DD-PBE0 predicts that monoclinic Y3Sc2AlN6 (C2/m, no. 12) has a calculated band gap of 1.02 eV. PBEsol predicts that Heusler ZrPd2Al (Fm-3m) has a calculated band gap of 0.00 eV. When it is measured, the band gap is 0 eV (Heusler, a metal, no gap). HSE06 gives tetragonal SrRhGa (P4/nmm, no. 129) (+0.75% (001) biaxial strain) a calculated band gap of 0.00 eV. OFR2 predicts that orthorhombic AgAuO2 (Pmmm, no. 47) has a calculated band gap of 0.00 eV.